Compound & Space group & Method & E_f [eV atom⁻¹] \\
\hline
Cu2CdSnSe3Te & Cm & optB88-vdW & -0.3 \\
Ta2MoO8 & Cmm2 & DFT (PBEsol) & -2.5 \\